Calculated properties

r2SCAN+rVV10 predicts that an O atom (bonded to C) of intact adsorbed CO on aminated monoclinic HfO2(001), with 3.8 bridging NH2 and 3.8 bridging OH per nm² (coverage 0.95 per nm²) (remark: the surface is metastable, as it has a lower form) has a bond length d(O-C) of 1.13 angstrom and a perpendicular height above the outermost heavy atom of the adsorbate-free substrate of 2.2 angstrom.
ωB97M-V/SMD//B3LYP-D4 gives the aqueous reaction of water with the HfO₂ model cluster Hf(OH)₃-OHf(OH)₃ that breaks the Hf–O bond (2 extra explicit H2O, pure water, hydrolysis reaction) (remark: this method missed its lab check; includes the metal's uptake of water; the metal may hold too few waters; forms with a further bridge, which can be much lower, were left out) a free energy of the pre-reaction complex with respect to the isolated reactants at 25 °C of -83.2 kJ mol⁻¹, a ΔG‡ (Hf–O cleavage, 25 °C, vs. separated reactants) of -29.9 kJ mol⁻¹ and a relative free energy of the product complex (PC) at 25 °C, with the sum of the isolated reactants set to zero of -30.6 kJ mol⁻¹.
DFT-PBEsol predicts that Mo_Cu at the (112)[1-10] symmetric tilt grain boundary in θ-CuAl₂ (0.83 nm² per solute atom) (remark: not checked against measurements; the fracture surfaces are metastable) has a Rice-Wang ΔW_sep per solute, most favorable free-surface site on either side of the fracture (< 0 embrittling) of 0.10 eV.
ωB97M-V/SMD//B3LYP-D4 gives the aqueous cleavage of the Si-N bond of Si(OSi(OH)3)(OH)2-NHSiH3 (a cluster model of nitride with silica on it) by HF with HCl (3 further explicit waters, etchant at 1 mol/L, its parts already together, associative path) (remark: this method missed its lab check; the change with temperature is unreliable; ωB97M-V's Si-N barriers are far below those from measured etch rates) a largest free energy barrier at 80 °C measured from the reactants or any preceding minimum of 23.4 kJ mol⁻¹ and a log₁₀(k_TST/s⁻¹) per bond (80 °C, [preassociated etchant] = 1 M) of 9.4.
PBEsol on r2SCAN geometries predicts that one impact of a neutral 5 eV O atom on free monolayer of h-BN (incident along the normal, aimed at a point 0.1 Å from the highest B atom, on a line that passes 0.10 Å from B at the top and 1.38 Å from N at the top, slab at 0 K, at the moment of the greatest force on the projectile) (remark: not checked against measurements; one trajectory, not a mean) has a potential energy V (zero for the slab at rest with the projectile far away) of 2.44 eV.
DD-r2SCAN gives F on O's site next to a vacancy of O in α-quartz SiO2 (space group P3221) (net spin 1 μB at charge 0 and 0 μB at charge -1, in a metastable form at charge 0) (remark: it has rearranged away from the named sites) a trap level Et − Ev (0/-1) of 6.27 eV and a trap depth Ec − Et (0/-1) of 4.31 eV.
B3LYP-D4/C-PCM predicts that the aqueous Ge–Si cleavage intermediate of Ge(SiH₃)₃-SiH₃ (cluster model for SiGe) with NH₂O⁻ as the attacking species (3 further explicit waters, etchant at 1 mol/L, direct path with no adduct; at this point: with the bond broken and a new group on the center) has a Ge(central)–Si(leaving) bond length of 3.865 angstrom, a Ge–O distance to the incoming group of 1.888 angstrom and an angle subtended at the central atom by the added group and the leaving group of 177 deg.
PBE0-D3(BJ)/SMD//B3LYP-D4 with no outer waters gives the aqueous conversion of [Sc(C2H4NO2)(OH)(H2O)4]⁺ (pentagonal bipyramidal, singlet, ligand bound by 1 amine N and 1 carboxyl O) to [Sc(C2H4NO2)(OH)(H2O)3]⁺ (octahedral, singlet, ligand bound by 1 amine N and 1 carboxyl O) (balanced by liquid water; ligand, in any protonation state: glycinate) (remark: not checked against measurements) a standard free energy change ΔG° at 25 °C of -8.3 kJ mol⁻¹.
ωB97M-V/SMD//B3LYP-D4 predicts that the cleavage of the Si–Si bond in the Si cluster model SiH(SiH₃)₂-SiH₃ by aqueous HF₂⁻ (2 extra explicit H2O, [etchant] = 1 M, associative pathway) (remark: this method missed its lab check; the change with temperature is unreliable) has a largest free energy barrier at 80 °C measured from the reactants or any preceding minimum of 110.5 kJ mol⁻¹ and a log10(k_Eyring/s⁻¹) per bond at 80 °C with 1 mol/L etchant of -3.5.
r2SCAN with HSE06 band edges predicts that Sb on Mg's site in MgZn7Se8 (space group F-43m) (an ordered alloy) (remark: the host's gap may be too narrow) has a trap level Et − Ev (+2/+1) of 0.52 eV, a trap depth Ec − Et (+2/+1) of 1.98 eV, a trap level Et − Ev (+1/0) of 2.00 eV and a trap depth Ec − Et (+1/0) of 0.49 eV.
PW6B95-D3(BJ)//ωB97X-D3(BJ) gives the product complex of the gas-phase ligand exchange Rh(acac)(cod) + Al(CH3)2Cl → Rh(cod)Cl + Al(acac)(CH3)2 (singlet; acac: acetylacetonate, cod: 1,5-cyclooctadiene) (remark: not checked against measurements) an enthalpy relative to the separated reactants at 298 K of -159.1 kJ mol⁻¹.
ωB97M-V/SMD//B3LYP-D4 gives the aqueous cleavage of the Si-C bond of Si(OH)2-CH2 in the ring Si(OH)2CH2(SiH2CH2) (a cluster model of SiC or SiCO) by water (in neat water with 3 additional explicit waters, direct route without adduct formation) (remark: this method missed its lab check) an electronic complexation energy (reactant complex minus separated reactants) of -35.1 kJ mol⁻¹, an E_rel(TS) vs. separated reactants, Si-O forming, Si-C breaking, 4 H transferred of 66.3 kJ mol⁻¹ and a ΔE_elec of the product complex vs. separated reactants of -203.6 kJ mol⁻¹.